Simulation summary

Compound; Symmetry; Method; Remark; Formation energy [eV/atom]; experimental value
Hf₂TiSiO₈; No. 35; MACE-MPA-0 (machine-learned potential); -; -3.26; -
Sn₈S₂Se₅Te; No. 6; rev-vdW-DF2; -; -0.47; -
MoReS₂Se₂; No. 156; DFT (LDA); -; -0.61; -
Cd3Zn3SSe5; P3m1; DFT-PBEsol; -; -0.60; -
Cu₄GeSiO₈; No. 82; DFT-PBE; -; -1.10; -
ZnSO₄; No. 216; DFT (LDA); doubtful: it includes the strain energy of another functional's geometry; -1.65; ZnSO4 (Pnma): formation enthalpy = -978.55 kJ/mol, or -1.6903 eV/atom (298 K)
TaBiAs₂O₁₀; No. 6; DFT-PBE; -; -1.26; -
Ag₃Cu₂NiSn₂; No. 6; DFT-PBE; -; 0.05; -
Sn3As4; P63/m; DFT-PBE; -; 0.15; -
NbZrGe₂Si₈; No. 38; DFT-r2SCAN; -; 0.09; -
HfSi₄C₅; No. 160; PET-OMat-S (machine-learned potential); -; -0.13; -
CdHgBr4; P-4m2; PET-MAD-S 1.6+D3(BJ) (machine-learned potential); -; -0.93; -
Ti2V3MoN6; P3m1; MACE-MPA-0 (machine-learned potential); -; -1.13; -
LuYSc₂O₆; No. 155; SCAN; doubtful: it includes the strain energy of another functional's geometry; -3.80; -
K2PtSi2; P-3m1; PET-MAD-S 1.6 (machine-learned potential); -; -0.07; -
HfO₂; No. 180; SevenNet-l3i5+D3(BJ) (machine-learned potential); -; -3.22; HfO2 (phase not stated): formation enthalpy = -271.5 kcal/mol (298 K)